Simulation summary

[r²SCAN+U] VZn3O5 (space group Cmcm, no. 63) (remark: the magnetic order is undecided): net magnetic moment = 0.2 μB/atom
[r²SCAN] Ti8N (space group Fm-3m) (remark: the magnetic order is undecided): net magnetic moment = 0.0 μB/atom
[r²SCAN+U] CoCuRbO2 (space group P2/c, no. 13): net magnetic moment = 0.0 μB/atom
[r²SCAN+rVV10] GeSb2Se6 (space group P1, no. 1): net magnetic moment = 0.0 μB/atom
[r²SCAN] WZnSiN4 (space group Pm, no. 6): net magnetic moment = 0.0 μB/atom
[r²SCAN] La7B (space group R-3m, no. 166): net magnetic moment = 0.0 μB/atom
[r²SCAN] VAg2Cs4PS8 (space group P1, no. 1): net magnetic moment = 0.0 μB/atom
[r²SCAN] In5Pt3Hf (space group P3m1, no. 156): net magnetic moment = 0.0 μB/atom
[r²SCAN] FeCoNiCuSr2N4 (space group P21/m, no. 11): net magnetic moment = 0.0 μB/atom
[r²SCAN+rVV10] CaB2C2 (space group Cmce, no. 64): net magnetic moment = 0.0 μB/atom
[r²SCAN] MgAgLaSe3 (space group Pnma, no. 62): net magnetic moment = 0.0 μB/atom
[r²SCAN] TaBe2KO5 (space group R3m, no. 160): net magnetic moment = 0.0 μB/atom
[r²SCAN+U] Mn2MgCa5As2F10 (space group R-3m, no. 166): net magnetic moment = 0.0 μB/atom
[r²SCAN+rVV10] RuSiO6 (space group P21/c): net magnetic moment = 0.0 μB/atom
[r²SCAN+U+rVV10] CrInBr7 (space group P-1, no. 2): net magnetic moment = 0.0 μB/atom
[r²SCAN] Fe5Al6 (space group Immm): net magnetic moment = 0.0 μB/atom
[r²SCAN+U] lithium iron(III) oxide (space group Pna21, no. 33): net magnetic moment = 0.0 μB/atom
[r²SCAN] Au2SeS4 (space group P21/m, no. 11): net magnetic moment = 0.0 μB/atom
[r²SCAN] barium carbide (space group Cmcm, no. 63): net magnetic moment = 0.0 μB/atom
[r²SCAN+U+rVV10] V3KSi6O17 (space group Cm, no. 8): net magnetic moment = 0.0 μB/atom
[r²SCAN] SnSi3 (space group Cmmm): net magnetic moment = 0.0 μB/atom
[r²SCAN] Ti3C (space group P6322, no. 182): net magnetic moment = 0.0 μB/atom
[r²SCAN] IrOsRuRe (space group Amm2, no. 38): net magnetic moment = 0.0 μB/atom
[r²SCAN] SrRuO5 (space group P21/c) (remark: the magnetic order is undecided): net magnetic moment = 0.1 μB/atom